Computed values

Formula & Space group & Method & Result \\
\hline
Hf7ZrO16 & P1 & DFT (r2SCAN) & C45 21.4 GPa; C46 -0.3 GPa; C56 -0.3 GPa \\
K3Gd(PO4)2 & P21/m & DFT (r2SCAN) & C46 0.0 GPa \\
CaPtInGa & C2/m, no. 12 & DFT (r2SCAN) & C46 3.4 GPa \\
Cs3Ag3Ta2S8 & C2, no. 5 & r²SCAN+rVV10 & C11 17.6 GPa; C12 7.4 GPa; C13 10.6 GPa; C22 65.8 GPa; C23 13.4 GPa; C33 30.3 GPa \\
ordered ZnSe0.2S0.8 & I-4m2, no. 119 & DFT (r2SCAN) & C11 131 GPa; C12 34.4 GPa; C13 61.6 GPa; C33 103 GPa; C44 47.8 GPa; C66 21.1 GPa \\
Ag2S2O7 & P-1, no. 2 & DFT (r2SCAN) & C24 -0.5 GPa; C25 0.5 GPa; C26 -3.1 GPa; C34 0.7 GPa; C35 3.5 GPa; C36 -4.6 GPa \\
Li2Mg2Si4O11 & P-1, no. 2 & DFT (r2SCAN) & C11 188 GPa; C12 24.4 GPa; C13 48.4 GPa; C22 139 GPa; C23 40.1 GPa; C33 203 GPa \\
Pt2InGe & Pmmn, no. 59 & DFT (r2SCAN) & C11 177 GPa; C12 96.2 GPa; C13 141 GPa; C22 328 GPa; C23 100 GPa; C33 173 GPa \\